Computed values

Q: What does DD-RSH-CAM give for Ru_Mg in ordered Mg₀.₅Zn₀.₅O (space group No. 26) (ordered alloy)?
A: The distance from the Ru atom to its nearest neighbour, O (charge +3) is 1.76 Å, the displacement of the Ru atom from the lattice site (charge +3) is 0.33 Å, the distance from the Ru atom to its nearest neighbour, O (charge +2) is 1.84 Å, the displacement of the Ru atom from the lattice site (charge +2) is 0.23 Å, the distance from the Ru atom to its nearest neighbour, O (charge +1) is 2.04 Å and the displacement of the Ru atom from the lattice site (charge +1) is 0.01 Å.